Simulation summary

Formula	Method	Average volume per atom [A^3/atom]
I-copper tungsten sulfide	vdW-DF-cx	20.8